Simulation summary

HSE06 ΔSCF on r²SCAN+rVV10 geometries run on bare GaN(10-10), surface Ga atom (bonded to 3 N, and to N of the adsorbate; level with the adsorbate-free surface's top heavy atom; Ga-N 1.87 to 1.96 Å, Ga-adsorbate N 2.01 Å) beside intact adsorbed Ti(NMe2)4, coverage 1.01 per nm² (remark: its lab check passed, but had no case like this; partly dissociated, with a bond stretched by over 18%) finished: Ga 2p3/2 binding energy shift relative to the substrate peak = -0.03 eV
HSE06 ΔSCF on r²SCAN+rVV10 geometries run on hydroxylated β-Ga2O3(010), with 5.8 terminal OH and 5.8 bridging OH per nm², surface Ga atom (bonded to 5 O, and to Cl of the adsorbate; 1.7 Å below the adsorbate-free surface's top heavy atom) beside reacted HCl (split into Cl (on Ga) and H (on O)), coverage 0.73 per nm² (remark: its lab check passed, but had no case like this; other products may be lower) finished: Ga 2p3/2 binding energy shift relative to the substrate peak = -0.01 eV